Simulation summary

Formula & Space group & Theory & Result \\
\hline
NiAgAs2 & P-3m1 & r2SCAN & worst-axis ρ$_{0λ}$ 21.7 ×10⁻¹⁶ Ω m² \\
Ce(CN$_2$)F & Cmcm & r2SCAN & computed minimum vertical gap between the valence and conduction bands 0.95 eV \\